Computed values

formula	symmetry	theory	average nearest-neighbor distance at the 6-coordinate Sc site [Å]
BaSrSc2F10	No. 5	HSE06	2.034
Ge2BiSc3Te8	No. 6	r²SCAN+rVV10	2.948